Calculated properties

| Crystal | System | Method | Remark | Log10 of the uptake rate on Ru(0001) over that on HfO2 (150 °C) |
|---|---|---|---|---|
| bare Ru(0001) vs. a-HfO₂ (6.7 OH/nm²) | initial uptake of (cyclopentadienyl)tris(dimethylamido)hafnium after the inhibitor butylamine (100 Pa; a layer with a one-molecule gap in each cell wherever it stays), partial pressure of the precursor: 10 Pa | transition-state theory on rev-vdW-DF2//r²SCAN+rVV10 (no better than guessing on published processes) | this method missed its lab check on sticking probabilities; first steps on ideal surfaces, not a film's selectivity; one patch of a glass that a learned potential made; this approach missed its lab check on selectivity; uptake on Ru(0001) may be too high | 0.0 |